compound  theory  result
O* on +6%-strained Ir/Ir/Ni(111)  r2SCAN (VASP, free layers: 2, k points: 12, layers: 4, spin orbit: False)  ΔE_ads(O, θ = 1/4 ML) -1.71 eV; adsorption energy of oxygen on increasing the coverage from 1/4 to 1/2 ML -1.27 eV; work-function change Δφ at 1/4 monolayer 0.41 eV; O–surface stretching frequency at 1/4 ML 543 cm-1
+3%-strained Fe(1 ML)/Ni(111) surface with adsorbed oxygen  RPA (VASP)  ΔE_ads(O, θ = 1/4 ML) -3.14 eV
oxygen on Cu(111) at +3% strain  r2SCAN (VASP, four layers)  ΔE_ads(O, θ = 1/4 ML) -1.85 eV; adsorption energy of oxygen on increasing the coverage from 1/4 to 1/2 ML -0.611 eV; incremental adsorption energy of O from 1/2 to 1 ML coverage 0.813 eV; work-function change Δφ at 1/4 monolayer 0.97 eV; O–surface stretching frequency at 1/4 ML 448 cm-1
O on Ru(0001) under +2% strain  the mean of r2SCAN and BEEF-vdW  ΔE_ads(O, θ = 1/4 ML) -3.00 eV; adsorption energy of oxygen on increasing the coverage from 1/4 to 1/2 ML -2.31 eV; incremental adsorption energy of O from 1/2 to 1 ML coverage -1.82 eV; work-function change Δφ at 1/4 monolayer 0.25 eV; O–surface stretching frequency at 1/4 ML 459 cm-1; energy change ΔE for reversing the order of the top two layers beneath an oxygen adlayer 0.00 eV atom⁻¹
chemisorbed O on 1 ML V/Ir(111)  PET-MAD (a learned potential)  ΔE_ads(O, θ = 1/4 ML) -6.56 eV; adsorption energy of oxygen on increasing the coverage from 1/4 to 1/2 ML -6.24 eV; incremental adsorption energy of O from 1/2 to 1 ML coverage -5.22 eV; O–surface stretching frequency at 1/4 ML 512 cm-1
oxygen on Al(111) at -2.5% strain  the mean of r2SCAN and BEEF-vdW  ΔE_ads(O, θ = 1/4 ML) -4.37 eV; adsorption energy of oxygen on increasing the coverage from 1/4 to 1/2 ML -4.54 eV; incremental adsorption energy of O from 1/2 to 1 ML coverage -4.92 eV; work-function change Δφ at 1/4 monolayer -0.02 eV; energy change ΔE for reversing the order of the top two layers beneath an oxygen adlayer 0.00 eV atom⁻¹
oxygen on Ag(111) at -4% strain  BEEF-vdW (Quantum ESPRESSO, free layers: 2, k points: 16, layers: 6)  ΔE_ads(O, θ = 1/4 ML) -0.151 eV; work-function change Δφ at 1/4 monolayer 1.44 eV
O adsorbed on monolayer Rh on Pd/Ir(111)  BEEF-vdW (Quantum ESPRESSO)  ΔE_ads(O, θ = 1/4 ML) -1.99 eV; adsorption energy of oxygen on increasing the coverage from 1/4 to 1/2 ML -1.49 eV; work-function change Δφ at 1/4 monolayer 0.54 eV; O–surface stretching frequency at 1/4 ML 461 cm-1